Within LAK, TiRu2PtAl2 in Cmmm, orthorhombic (remark: doubtful: it includes the strain energy of another functional's geometry) is found to have a formation energy of -0.98 eV/atom.
Within DFT-PBEsol, B4P2AsSb in Pmm2, orthorhombic is found to have an electron effective mass of 0.30 m_e.
Ba3CoO6 in C2/m, monoclinic (lattice parameters set to Ba3IrO6 values) was studied in DFT-PBEsol (remark: without LO-TO splitting), where its highest zone-center phonon equals 604 cm-1.
Mg2YNi2 in I4/mmm was studied in DFT-HSE06, where its elastic constant C33 equals 117.3 GPa, its elastic constant C44 equals 10.88 GPa, its Poisson's ratio (Hill average) equals 0.398, its longitudinal speed of sound in a polycrystal equals 4.551 km/s, its transverse speed of sound in a polycrystal equals 1.877 km/s and its elastic Debye temperature equals 240.1 K.
Within BEEF-vdW, Co4Si in I4/m (-1% uniaxial strain along [001]) is found to have a magnetic moment of 0.96 μB/atom.
YPtAs in P-6m2, hexagonal was studied in vdW-DF2, where its resistivity times mean free path, ρλ (in the basal plane) equals 27.59 10⁻¹⁶ Ω m² and its resistivity times mean free path, ρλ (along c) equals 15.30 10⁻¹⁶ Ω m².
Ga2Al4P3N3 in P3m1, trigonal was studied in r²SCAN+rVV10, where its theoretical band gap equals 0.00 eV.
Within DFT-PBEsol, ZrPdAuZn in F-43m, cubic is found to have a formation energy of -0.56 eV/atom.
CaAl3Zn in I4mm, tetragonal (lattice parameters set to CaMg3Zn values) was studied in DFT-PBEsol, where its resistivity times mean free path, ρλ (along c) equals 30.20 10⁻¹⁶ Ω m².
Within vdW-DF, Mo2IrNi in Pmmm, orthorhombic is found to have a density of states within about 0.2 eV of the Fermi level of 0.821 states/eV per atom and a mean Fermi velocity of 3.583 10⁵ m/s.
Ba2LuPO6 in Fm-3m, cubic was studied in DFT-PBEsol (remark: doubtful), where its hole mass (harmonic mean over directions) equals 1.844 m_e.
Ti2SSe2Te in P3m1 was studied in rVV10 (remark: without LO-TO splitting), where its highest zone-center phonon equals 321 cm-1.